First-principles data

Task: estimate the RPBE//r²SCAN+rVV10 result for the etch step (*O)3Si(OH) + HF(g) + NH3(g) → (*O)3SiF + H2O(g) + NH3(g) (HF replacing OH, with NH3 as the proton's relay) on OH-covered amorphous SiO2 (4.1 nm⁻²) (at a site where one Si atom starts bonded to O at 1.60, O at 1.63, O at 1.64, O at 1.64 Å, 1.45 nm² cell) (remark: r2SCAN+rVV10 missed its lab check on barriers; a higher saddle may lie on the way; one patch of a glass that a learned potential made; one site of one small amorphous model; the surface is metastable, as it has a lower form).
Answer: intrinsic activation energy (relative to the adsorbed reactant) 1.23 eV, transition-state energy relative to the separated reactants 0.04 eV and reverse barrier height referenced to the adsorbed products 0.32 eV